First-principles data

monoclinic Sr4In2O7 (P2_1/c, #14) by DFT (r2SCAN) -> magnetic moment per atom 0.00 Bohr magnetons per atom